Calculated properties

InGaZnO4 in the amorphous state, Zn atom (bonded to 4 O; 2.61 Å from the defect) at interstitial H (charge -1; as a hydroxyl; nearest metals Zn at 2.4 Å, Zn at 2.6 Å, In at 2.8 Å, In at 2.8 Å and In at 2.9 Å) by r2SCAN meta-GGA (remark: not checked against measurements; a learned potential made the glass; it may ionize in a larger cell; metals trap two of the electrons, and in HSE06 such forms are almost never as stable as charge +1; without the cell's charged background, about 0.2 eV higher per unit of positive charge; with the core hole its sign may differ) -> Zn 1s binding energy shift in the initial-state approximation, relative to the Zn mean in the pristine film -0.20 eV, initial-state zinc 1s core-electron binding energy minus that of the same atom without the defect 0.04 eV
a-In–Ga–Zn–O with cation ratio In:Ga:Zn = 1:3:6, Zn atom (bonded to 3 O; 3.17 Å from the defect) at an O vacancy holding one H (charge +1; as H on metal; the missing O was bonded to 2 Ga and 1 Zn; nearest metals Ga at 1.8 Å, Zn at 2.3 Å, Ga at 2.3 Å, Zn at 3.1 Å and Ga at 3.1 Å) by r2SCAN meta-GGA (remark: not checked against measurements; a learned potential made the glass; without the cell's charged background, about 0.2 eV higher per unit of positive charge; with the core hole its sign may differ) -> Zn 1s binding energy shift in the initial-state approximation, relative to the Zn mean in the pristine film 0.87 eV, initial-state zinc 1s core-electron binding energy minus that of the same atom without the defect 0.15 eV
amorphous GaZnO_x (Ga/Zn = 1/1), Zn atom (bonded to 4 O; 3.25 Å from the defect) at interstitial H (charge -1; as H on metal; nearest metals Zn at 1.7 Å, Zn at 1.9 Å, Ga at 2.4 Å, Ga at 3.2 Å and Zn at 3.3 Å) by r2SCAN meta-GGA (remark: not checked against measurements; a learned potential made the glass; usually not the lowest form at this charge; without the cell's charged background, about 0.2 eV higher per unit of positive charge; with the core hole its sign may differ) -> Zn 1s binding energy shift in the initial-state approximation, relative to the Zn mean in the pristine film -0.03 eV, initial-state zinc 1s core-electron binding energy minus that of the same atom without the defect -0.02 eV
a-In–Ga–Zn–O with cation ratio In:Ga:Zn = 5:1:6, Zn atom (bonded to 4 O; 3.77 Å from the defect) at interstitial H (charge -1; as H on metal; nearest metals Zn at 1.7 Å, Zn at 1.8 Å, Zn at 2.7 Å, Zn at 3.1 Å and Zn at 3.2 Å) by r2SCAN meta-GGA (remark: not checked against measurements; a learned potential made the glass; usually not the lowest form at this charge; without the cell's charged background, about 0.2 eV higher per unit of positive charge; with the core hole its sign may differ) -> Zn 1s binding energy shift in the initial-state approximation, relative to the Zn mean in the pristine film -0.25 eV, initial-state zinc 1s core-electron binding energy minus that of the same atom without the defect -0.02 eV
amorphous InZnO_x (In/Zn = 1/3), Zn atom (bonded to 4 O; 3.94 Å from the defect) at an O vacancy holding one H (charge -1; as H on metal; the missing O was bonded to 1 In and 3 Zn; nearest metals In at 1.4 Å, Zn at 1.8 Å, Zn at 2.1 Å, Zn at 2.7 Å and Zn at 3.3 Å) by r2SCAN meta-GGA (remark: not checked against measurements; a learned potential made the glass; it may ionize in a larger cell; metals trap two of the electrons, and in HSE06 such forms are almost never as stable as charge +1; without the cell's charged background, about 0.2 eV higher per unit of positive charge; with the core hole its sign may differ) -> Zn 1s binding energy shift in the initial-state approximation, relative to the Zn mean in the pristine film -0.25 eV, initial-state zinc 1s core-electron binding energy minus that of the same atom without the defect 0.12 eV
a-In–Ga–Zn–O with cation ratio In:Ga:Zn = 1:1:2, Zn atom (bonded to 4 O; 3.85 Å from the defect) at an O vacancy holding two H (charge 0; as two H on metals; the missing O was bonded to 2 In and 2 Zn; nearest metals Zn at 2.1 Å, Zn at 2.2 Å, In at 2.2 Å, In at 2.5 Å and Zn at 3.5 Å) by r2SCAN meta-GGA (remark: not checked against measurements; a learned potential made the glass; with the core hole its sign may differ) -> Zn 1s binding energy shift in the initial-state approximation, relative to the Zn mean in the pristine film -0.55 eV, initial-state zinc 1s core-electron binding energy minus that of the same atom without the defect -0.10 eV
a-In–Ga–Zn–O with cation ratio In:Ga:Zn = 2:1:3, Zn atom (bonded to 4 O; 3.47 Å from the defect) at an O vacancy (charge +2; the missing O was bonded to 2 In, 1 Ga and 1 Zn; nearest metals In at 2.4 Å, In at 2.5 Å, Zn at 2.6 Å, Ga at 2.8 Å and Zn at 2.9 Å) by r2SCAN meta-GGA (remark: not checked against measurements; a learned potential made the glass; without the cell's charged background, about 0.2 eV higher per unit of positive charge; with the core hole its sign may differ) -> Zn 1s binding energy shift in the initial-state approximation, relative to the Zn mean in the pristine film -0.10 eV, initial-state zinc 1s core-electron binding energy minus that of the same atom without the defect -0.07 eV
a-In–Ga–Zn–O with cation ratio In:Ga:Zn = 3:1:2, Zn atom (bonded to 4 O; 3.45 Å from the defect) at an O vacancy (charge 0; the missing O was bonded to 2 In and 1 Ga; nearest metals In at 1.5 Å, In at 1.6 Å, Ga at 2.9 Å, Ga at 3.1 Å and In at 3.4 Å) by r2SCAN meta-GGA (remark: not checked against measurements; a learned potential made the glass; it may ionize in a larger cell; includes a lasting rearrangement of the glass; with the core hole its sign may differ) -> Zn 1s binding energy shift in the initial-state approximation, relative to the Zn mean in the pristine film -0.16 eV, initial-state zinc 1s core-electron binding energy minus that of the same atom without the defect 0.00 eV
a-In–Ga–Zn–O with cation ratio In:Ga:Zn = 1:1:4, Zn atom (bonded to 4 O; to 5 O without the defect; 2.64 Å from the defect) at an O vacancy (charge +2; the missing O was bonded to 1 In, 1 Ga and 2 Zn; nearest metals Ga at 2.0 Å, Zn at 2.1 Å, Zn at 2.6 Å, In at 2.7 Å and Zn at 3.2 Å) by r2SCAN meta-GGA (remark: not checked against measurements; a learned potential made the glass; includes a lasting rearrangement of the glass; without the cell's charged background, about 0.2 eV higher per unit of positive charge; with the core hole its sign may differ) -> Zn 1s binding energy shift in the initial-state approximation, relative to the Zn mean in the pristine film 0.10 eV, initial-state zinc 1s core-electron binding energy minus that of the same atom without the defect 0.28 eV
a-In–Ga–Zn–O with cation ratio In:Ga:Zn = 2:1:2, Zn atom (bonded to 4 O; 3.79 Å from the defect) at an O vacancy holding two H (charge +2; as one H on metal and a hydroxyl; the missing O was bonded to 3 In and 1 Ga; nearest metals Ga at 1.8 Å, In at 2.3 Å, In at 2.5 Å, In at 2.5 Å and Ga at 3.6 Å) by r2SCAN meta-GGA (remark: not checked against measurements; a learned potential made the glass; without the cell's charged background, about 0.2 eV higher per unit of positive charge; with the core hole its sign may differ) -> Zn 1s binding energy shift in the initial-state approximation, relative to the Zn mean in the pristine film 0.61 eV, initial-state zinc 1s core-electron binding energy minus that of the same atom without the defect 0.36 eV
amorphous InZnO_x (In/Zn = 1/5), Zn atom (bonded to 4 O; 3.80 Å from the defect) at an O vacancy holding one H (charge +1; as H on metal; the missing O was bonded to 4 Zn; nearest metals Zn at 2.0 Å, Zn at 2.1 Å, Zn at 2.2 Å, Zn at 2.6 Å and Zn at 3.6 Å) by r2SCAN meta-GGA (remark: not checked against measurements; a learned potential made the glass; includes a lasting rearrangement of the glass; without the cell's charged background, about 0.2 eV higher per unit of positive charge; with the core hole its sign may differ) -> Zn 1s binding energy shift in the initial-state approximation, relative to the Zn mean in the pristine film 1.14 eV, initial-state zinc 1s core-electron binding energy minus that of the same atom without the defect 0.19 eV
amorphous GaZnO_x (Ga/Zn = 1/5), Zn atom (bonded to 4 O; 2.60 Å from the defect) at interstitial H (charge +1; as a hydroxyl; nearest metals Zn at 2.6 Å, Zn at 2.7 Å, Zn at 2.8 Å, Zn at 3.0 Å and Zn at 3.0 Å) by r2SCAN meta-GGA (remark: not checked against measurements; a learned potential made the glass; includes a lasting rearrangement of the glass; without the cell's charged background, about 0.2 eV higher per unit of positive charge; with the core hole its sign may differ) -> Zn 1s binding energy shift in the initial-state approximation, relative to the Zn mean in the pristine film 0.78 eV, initial-state zinc 1s core-electron binding energy minus that of the same atom without the defect -0.02 eV